We ran DFT-HSE06 on hexagonal WO<sub>3</sub> (#191) ((11-20) in-plane biaxial strain of +2%) and found that its strain normal to the (11-20) plane is -0.614 %.